* amorphous In-Ga-O with In:Ga = 1:5, O atom (bonded to 3 Ga; 3.23 Å from the defect) at an O vacancy (charge +2; the missing O was bonded to 1 In and 2 Ga; nearest metals Ga at 2.1 Å, In at 2.3 Å, Ga at 3.1 Å, Ga at 3.5 Å and In at 3.6 Å): r²SCAN (remark: not checked against measurements; a learned potential made the glass; without the cell's charged background, about 0.2 eV higher per unit of positive charge; with the core hole its sign may differ) O 1s BE shift (initial state only) vs. mean O BE of the defect-free film 0.55 eV, initial-state O 1s core-level shift (CLS) from the same atom's binding energy in the pristine structure 0.14 eV
* short-circuited Pt(111)/Hf0.5Zr0.5O2(111)/Pt(111) capacitor with the film in the ferroelectric Pca2_1 phase, 6 cation planes thick, ordered alloy, fcc Pt strained to fit the film, abrupt single-domain model, polarization counted from cubic fluorite, with 1 O added for each outermost cation at its top interface: TASK on r²SCAN+rVV10 geometries (remark: not checked against measurements; an electrode reconstructed) Δ[(φ_n,top + φ_n,bottom)/2] between polarization states (up − down) 0.29 eV
* clean (10-10)-oriented AlN surface, O atom (bonded to C, and to Al of the surface; O-C 1.30 Å, O-surface Al 1.90 Å) of intact adsorbed CoCp(CO)2, coverage 1.08 per nm²: r²SCAN+rVV10 height relative to the topmost heavy atom of the surface before adsorption 1.7 Å
* RuF5* → RuF4* + F* on Ru/Si-terminated RuSi(110) (CsCl-type) with 4.1 I per nm² already adsorbed, 0.97 nm² cell: optB88-vdW//rev-vdW-DF2 (remark: the same calculation in rev-vdW-DF2 missed its lab check on clean surfaces' barriers; the surface itself rearranges; an adsorbed state may be short-lived; it may split as it lands; the layer rearranges into a higher form than its reference, and a lower one may exist; no saddle, as the path falls straight to the products; the top lies below the separated reactants or products) maximum energy along the proposed reaction path, relative to the adsorbed reactant -0.03 eV
* WH3Cl2 + BH3 → WH4Cl + BH2Cl (gas-phase ligand exchange): ωB97X-D3(BJ) length of the newly formed W–H bond in the first product 1.70 Å, Mayer bond order (MBO) of the newly formed W–H bond in the first product 0.98, first product's Hirshfeld charge on tungsten 0.42 e
* elementary step Ir(acac)(CO)2* → Ir(CH3C(O)CC(CH3)O)(CO)2* + H* on B-precovered Ir(211) (2.2 B/nm²), 1.82 nm² cell, acac: acetylacetonate: optB88-vdW//rev-vdW-DF2 (remark: the same calculation in rev-vdW-DF2 missed its lab check on clean surfaces' barriers) activation energy (E_a) relative to the adsorbed reactant state 1.15 eV, transition-state energy referenced to the vapor-phase reactant -2.39 eV
* anatase TiO2(001) with 5.5 HBr per nm² adsorbed on the clean surface, reaction HBr(g) → HBr(surface, split or whole), 1.28 nm² cell: HSE06//r²SCAN+rVV10 (remark: not checked against measurements; a rebuilt layer, which a real surface needn't reach; the starting surface has a lower form) coverage-averaged reaction energy, 0 → this coverage -1.25 eV, interval-averaged reaction energy (coverage from 3.1/nm² to the current coverage) -0.55 eV
* non-crystalline InGaZnO4, Ga atom (bonded to 5 O; to 4 O without the defect; 2.65 Å from the defect) at interstitial H (charge +1; as a hydroxyl; nearest metals Ga at 2.6 Å, In at 2.7 Å, In at 2.7 Å, Ga at 3.0 Å and Zn at 3.4 Å): r²SCAN (remark: such values missed their lab check; a learned potential made the glass; includes a lasting rearrangement of the glass) gallium-71 quadrupolar coupling C_Q -24.4 MHz, electric field gradient asymmetry parameter 0.50